DFT results

crystal  symmetry  system  lab value  theory  remark  surface energy [J/m2]
WGeSi  I4mm  (110) surface, 7.0 Å film  -  SevenNet-l3i5 (machine-learned potential)  -  1.5
CsC8 (10-10) surface  No. 191  8.6 Å slab  -  PBEsol  -  2.7
tetragonal AgGaS2 (110) surface  -  14.0 Å slab  -  PBEsol  -  0.4
ordered Sc0.5Ga0.5N (11-20) surface  No. 156  8.4 Å slab  -  LDA  doubtful: it includes the strain energy of another functional's geometry  1.6
ZnO (100) surface  No. 136  11.0 Å slab  -  r2SCAN+D3(BJ)  -  0.9
L10 NiFe  P4/mmm  (110) surface, 10.5 Å film  -  PBE  doubtful: it includes the strain energy of another functional's geometry  2.5
rutile HfO2 (001) surface  -  6.4 Å slab  -  PBEsol  -  1.7
Nb2VCN2 (110) surface  No. 139  6.5 Å slab  -  r²SCAN  -  1.5
ordered Ta0.5Nb0.5P (010) surface  No. 7  14.1 Å slab  -  r2SCAN+SOC  doubtful: it includes the strain energy of another functional's geometry  2.3
ordered Hf0.5Zr0.5O2 (110) surface  No. 88  5.4 Å slab  -  MACE-MPA-0 (machine-learned potential)  -  1.5
NdAu2Si2 (100) surface  No. 139  4.3 Å slab  -  r²SCAN  not the ground state; doubtful: it includes the strain energy of another functional's geometry  1.2
ordered Mg0.8Zn0.2O (100) surface  No. 12  17.2 Å slab  -  SCAN  doubtful: it includes the strain energy of another functional's geometry  3.3
B2 VFe (110) surface  -  8.0 Å slab  -  AM05  -  2.8
ordered ZnS0.75Se0.25 (11-20) surface  No. 156  3.8 Å slab  -  LDA  -  0.5
Ti2HfCN2 (10-10) surface  No. 164  5.4 Å slab  -  PBEsol  -  3.3
In3AlGaN2As3  Cm  (010) surface, 5.8 Å film  -  r²SCAN  doubtful: it includes the strain energy of another functional's geometry  0.7
Cd2PCl  R3m  (11-20) surface, 8.6 Å film  -  revPBE+D3  -  0.4
PdNiGe2 (010) surface  No. 11  7.0 Å slab  -  PET-OMat-S (machine-learned potential)  -  1.1
Al3P2As (11-20) surface  No. 156  5.9 Å slab  -  PBE+D3(BJ)  doubtful: it includes the strain energy of another functional's geometry  1.1
CrSi2  P6422  (0001) surface, 10.6 Å film  -  PBE  doubtful  1.9
orthorhombic Ag3Sn (100) surface  -  7.3 Å slab  -  SevenNet-l3i5 (machine-learned potential)  -  0.5
Au2O3 (010) surface  No. 43  9.6 Å slab  -  SevenNet-l3i5 (machine-learned potential)  -  0.9
BaSi  Cmcm  (100) surface, 7.4 Å film  -  BLYP  doubtful: it includes the strain energy of another functional's geometry  0.8
alpha-quartz SiO2 (0001) surface  -  11.0 Å slab  SiO2 (quartz, P3121): mean surface energy = 0.78 J/m² (powder)  PBE+D3(BJ)  doubtful: it includes the strain energy of another functional's geometry  2.3